## In2GaBP4 in Pmm2
PET-OMAD-S (machine-learned potential) results
formation energy: -0.1 eV/atom

## HIOPb, phosphorus atom occupying an oxygen lattice site (PO) in a sheet, 16.7% P doping
DFT-r2SCAN results
remark: doubtful
total spin moment per cell: 0.500 Bohr magnetons
highest spin moment of any atom: 0.061 Bohr magnetons

## trigonal As2Sr3 in P-3m1
DFT-r2SCAN results
remark: doubtful: it relaxed to a cell whose proportions differ from the given one's by over 8%
calculated E_g (direct): 1.497 eV

## monoclinic AsS5Sc3Y3 in Cm
DFT (LDA) results
remark: doubtful: it includes the strain energy of another functional's geometry
formation energy: -2.1 eV/atom